DFT results

## Ni$_{5}$CuAl$_{4}$ (#123)
N12 results
density of states within about 0.2 eV of the Fermi level: 0.437 states/eV per atom

## fluorite-type NiSi$_{2}$, biaxially strained by -1.5% in the (001) plane
WC results
density of states within about 0.2 eV of the Fermi level: 0.293 states/eV per atom
mean Fermi velocity: 6.641 10⁵ m/s
mean in-plane stress, positive in tension: -2.060 GPa

## tetragonal CsO$_{2}$ (#139), biaxially strained by +2.4% in the (001) plane
optB88-vdW results
remark: doubtful: the average over energy may be far from the value at the Fermi level itself, and can even change the other way
density of states within about 0.2 eV of the Fermi level: 2.326 states/eV per atom

## rock-salt TaC (Fm-3m), -1.2% biaxial strain in the (111) plane
rev-vdW-DF2 results
density of states within about 0.2 eV of the Fermi level: 0.298 states/eV per atom
mean Fermi velocity: 9.949 10⁵ m/s
energy relative to the unstrained cell: 6.694 meV/atom
mean in-plane stress, positive in tension: -8.261 GPa